Calculated properties

According to HSE06-D3//r²SCAN+rVV10, SiH2Cl2/α-Al2O3(1-102), hydroxylated (terminal OH: 4.1 nm⁻², bridging OH: 4.1 nm⁻²) (coverage 0.82 per nm², reacted: split into SiH2Cl (on O) and Cl (on Al), 1 Si-Cl bond opened) (remark: not checked against measurements; other products may be lower) has a ΔE_ads, reactive, from the gas phase (exothermic < 0) of -1.94 eV.
At the HISS level, W at an interstitial site in zincblende GaAs (N↑ − N↓ equivalent to 1 μB at q = +1 and 0 μB at q = 0) (remark: other motions may carry the capture; such barriers missed their lab check, and real ones can be far lower) shows a Marcus barrier for electron capture in charge state +1 of 0.17 eV.
At the LAK with a full core hole on r²SCAN geometries level, an O atom (neighbours In at 2.13 Å (which has 6 O), In at 2.17 Å (5 O), In at 2.27 Å (6 O), In at 2.27 Å (6 O)) in amorphous InZnO_x (In/Zn = 1/2) (quenched sample no. 3, free of defects, convolved with a 1 eV broadening function, energies calibrated on the observed peak of ZnO) (remark: such values missed their lab check; a learned potential made the glass) shows an E_onset (O K-edge, σ = 0.25 Mb) of 531.34 eV, a normalized first moment of the O K-edge XAS spectrum over 528–548 eV of 538.26 eV, an O K-edge XAS peak position (1st of 3 peaks) of 533.1 eV, an O K-edge absorption peak energy (2nd of 3 peaks) of 538.4 eV and an energy position of peak 3 of 3 in the O K-edge absorption spectrum of 543.4 eV.
At the r²SCAN+rVV10 level, the reaction O-Zr(C5H5)(NMe2)2* + H2O → O-Zr(C5H5)(NMe2)(OH)* + HNMe2 (co-reactant's ligand exchange; following O-H* + ZrCp(NMe2)3 → O-Zr(C5H5)(NMe2)2* + HNMe2; the grafted Zr is bonded to one O of the surface; one surface proton has also moved) on amorphous Ta2O5 with 4.7 OH/nm² (surface supercell of 1.27 nm²) (remark: this method missed its lab check on barriers; a barrierless path may exist; a lower path may exist; one patch of a glass that a learned potential made; other bonds change too; the starting surface has a lower form) shows a ΔE‡_rev (adsorbed products) of 1.71 eV and an overall reaction barrier, maximum energy rise from any state to a subsequent state, including product desorption of 0.70 eV.
According to HSE06, the •C≡Si3 defect near the Al2O3/4H-SiC(0001) interface (0.9 Å into the 4H-SiC from interface 2, the C face, (000-1), of 4H-SiC against Al2O3, total charge 0, reaction: C-H → bare C + H in a nearby bond) (remark: one path at one site in one model; may include a change elsewhere in the stack; this method missed its lab check) has an activation energy of the forward reaction of 3.14 eV, a reverse barrier of 0.79 eV and a total-energy change from initial to final state of 2.35 eV.
According to HSE06 on r²SCAN+rVV10 geometries, HfS2(P-3m1):Nb_Hf 11.1%, 1.7×10²¹ cm⁻³ (layered crystal in bulk form, neutral dopant superlattice, r2SCAN+rVV10 cell parameters of the undoped host, SOC excluded) (remark: not checked against measurements; its carriers are neither clearly free nor bound) has an average energy of the next-to-lowest minority-spin Nb d band within the conduction band, from the valence band edge of 3.84 eV, a bottom of the second-lowest minority-channel Nb d state in the conduction band, referenced to the valence band top of 3.79 eV, an upper edge of the second-lowest spin-minority Nb d level lying in the CB, above E_VBM of 3.89 eV, an occupied fraction of the second-lowest minority-spin Nb d-like level in the CB of 0.0 % and a percentage of the second-lowest minority-spin Nb d level in the conduction band localized on Nb of 36 %.
At the DD-PBE0 on HSE06 geometries level, Os replacing Ga in InGaZnO4 [P2/m] (Ga and Zn ordered in rows, charge 0, spin 3/2, about Cs symmetry, nucleus: O with 2 Zn at 1.96 Å, 1 Ga at 2.00 Å and 1 Os at 2.22 Å, 2.22 Å from the atom with the most spin) shows an isotropic part of the ¹⁷O hyperfine tensor of -39.0 MHz, an anisotropic part b of the ¹⁷O hyperfine interaction (A∥ = a_iso + 2b) of -4.82 MHz, a ¹⁷O CQ of -1.10 MHz and a ∫(ρ↑ − ρ↓) dV over the atom's Voronoi cell of 0.168 electrons.
According to harmonic transition-state theory on optB88-vdW//rev-vdW-DF2, the bond-breaking step HCOOH* → COOH* + hydrogen adatom on molybdenum (321) with a preadsorbed (CH3)3CN density of 3.0 nm⁻² (A = 1.67 nm²) (remark: the same calculation in rev-vdW-DF2 missed its lab check on clean surfaces' barriers; the layer rearranges into a lower form than its reference; the layer has a lower arrangement that the search missed; counts from the reactant's rearranged layer; the search may have missed a lower arrangement of the layer) has a log10 of the rate constant of the forward reaction in s⁻¹ at 200 °C of 11.3, a log10 of the rate constant of the forward reaction in s⁻¹ at 300 °C of 11.6, a log10 of the rate constant of the forward reaction in s⁻¹ at 400 °C of 11.9 and a lg(k_rev/s⁻¹) at 300 °C, site-normalised, unit coverages of 4.4.
At the transition-state theory on r²SCAN+rVV10 level, a single Ti adatom on Cu(110) under 1.5% of biaxial compression (remark: not checked against measurements) shows a single-path hopping rate in the second most favourable direction at 25 °C of 1.4e-12 s⁻¹, a single-path hopping rate in the second most favourable direction at 100 °C of 1.2e-07 s⁻¹, a single-path hopping rate in the second most favourable direction at 250 °C of 0.052 s⁻¹ and a single-path hopping rate in the second most favourable direction at 400 °C of 69 s⁻¹.
At the r²SCAN+rVV10 level, the band of the torsion of CH3 bonded to three Ru (one mode per cell) at the reacting site after the step OMe* → O* + CH3* (earlier: OMe is adsorbed alone) on clean Ru(0001) (simulation cell of 1.0 nm²) (remark: such values missed their lab check in r2SCAN+rVV10; the product may have lower forms) shows a harmonic frequency ω of 484 cm^-1 and a harmonic vibrational frequency upon H-to-D isotopic substitution of 343 cm^-1.
According to r2SCAN, near-interface Mg_Ga plus H in an a-HfO2/a-InGaZnO4 stack (3.1 Å into the a-InGaZnO4 from interface 1) (remark: one site in one model; includes a wider rearrangement of the stack; not checked against measurements) has a binding energy (positive if bound) relative to interstitial H 5.8 Å into the amorphous InGaZnO4, Fermi level at mid-gap of amorphous InGaZnO4 of 0.33 eV and a H binding energy relative to interstitial H 5.8 Å into a-InGaZnO4, positive if bound, EF at the CBM of a-InGaZnO4 of 0.33 eV.
At the r2SCAN level, a Ga atom (bonded to 4 O at 1.82 to 1.91 Å) in amorphous InGaO_x (In/Ga = 1/5) (quenched structure 4, no defects) (remark: such values missed their lab check; a learned potential made the glass; the sign means little, as η is near 1) shows a C_Q (e²qQ/h) of ⁷¹Ga of 22.8 MHz and an electric-field-gradient (EFG) asymmetry η of 0.92.